crystal  symmetry  system  functional  remark  result
alpha-Ga2O3  R-3c  argon interstitial  DD-RSH-CAM  the carriers may be the host's own; a lower state may be missing; the host's gap may be too wide; this method missed its lab check  transition level (2+/0) above Ev 3.62 eV; transition level (2+/0) below Ec 2.27 eV
4H-CSi  -  vanadium on the silicon site neighboring a silicon monovacancy, first defect on the hexagonal (h) and second on the cubic (k) Si site, net magnetic moment 2 μB when the charge is -1 and 1 μB when it is -2  HISS  the spin is unsure; this method missed its lab check  double acceptor level (−/2−) above Ev 2.65 eV; double acceptor level (−/2−) below Ec 1.03 eV
β-N4Si3  P63/m  aluminum on the silicon site neighboring antisite silicon on the nitrogen sublattice, nitrogen site having 3 silicon neighbours, mean distance 1.73 Å, excess of spin-up over spin-down worth 1 μB at charge +3 and 0 μB at charge +2, charge +2 relaxed to a metastable form  HSE06  one charge is never the lowest (negative U)  triple donor level (3+/2+) above Ev 0.57 eV; triple donor level (3+/2+) below Ec 5.19 eV
Dy2O3  Ia-3  rhodium on the dysprosium site, lattice site of multiplicity 8 and Wyckoff letter a, bonded to 6 O, bond lengths averaging 2.28 Å  DD-RSH-CAM  less sure for a partly filled d or f shell; a charge may not be stable; the host's gap may be too wide  transition level (2−/4−) above Ev 6.67 eV; transition level (2−/4−) below Ec 0.06 eV
2H-MoSe2  P63/mmc  interstitial Ag  HSE06  a lower state may be missing; a less sure level; may be too deep; less sure for a partly filled d or f shell; this method missed its lab check  donor level (+/0) above Ev 1.22 eV; donor level (+/0) below Ec 0.19 eV
alpha-As2Te3  C2/m  interstitial Si  r2SCAN+rVV10 with HSE06 band edges  a lower state may be missing; the guest may have taken a host atom's site; spin-orbit coupling matters here, and is left out; this method missed its lab check  transition level (2+/0) above Ev 0.57 eV; transition level (2+/0) below Ec 0.19 eV
ferroelectric orthorhombic HfO2  -  manganese interstitial  r2SCAN with HSE06 band edges  a lower state may be missing; less sure for a partly filled d or f shell; the host's gap may be too narrow  triple donor level (3+/2+) above Ev 2.56 eV; triple donor level (3+/2+) below Ec 3.52 eV; double donor level (2+/+) above Ev 3.54 eV; double donor level (2+/+) below Ec 2.54 eV
monoclinic O2Zr  P21/c  nitrogen on the oxygen site, oxygen site having 3 zirconium neighbours, mean distance 2.09 Å, excess of spin-up over spin-down worth 1 μB at charge 0 and 0 μB at charge -1, charge -1 relaxed to a metastable form  DD-r2SCAN  one charge is never the lowest (negative U)  acceptor level (0/−) above Ev 2.51 eV; acceptor level (0/−) below Ec 3.50 eV
ordered Mg0.5Zn0.5Se  P-4m2  phosphorus interstitial, atomically ordered alloy  G₀W₀@r2SCAN + r2SCAN+rVV10 relaxation energies  a lower state may be missing; the guest may have taken a host atom's site; an unsure finite-size correction; the host's gap may be too narrow; not converged with the cell's size; not checked against measurements  transition level (3+/+) above Ev 0.62 eV
alpha-quartz GeO2  -  palladium interstitial  HSE06  a lower state may be missing; less sure for a partly filled d or f shell; the host's gap may be too narrow; this method missed its lab check  triple donor level (3+/2+) above Ev 0.73 eV; triple donor level (3+/2+) below Ec 4.86 eV; double donor level (2+/+) above Ev 1.50 eV; double donor level (2+/+) below Ec 4.09 eV; donor level (+/0) above Ev 4.22 eV; donor level (+/0) below Ec 1.36 eV
zincblende Si0.5Ge0.5  -  phosphorus on the silicon site neighboring a germanium monovacancy, ordered alloy, total magnetic moment 1 μB for q = 0 and 0 μB for q = -1  DD-r2SCAN  the same atoms are lower as another defect  acceptor level (0/−) above Ev 0.43 eV; acceptor level (0/−) below Ec 0.67 eV
ordered In0.5Al0.5P  P-4m2  silver on the indium site  r2SCAN with HSE06 band edges + a polaron self-interaction correction  less sure for a partly filled d or f shell; may be too deep; a charge may not be stable  double acceptor level (−/2−) above Ev 1.17 eV; double acceptor level (−/2−) below Ec 1.09 eV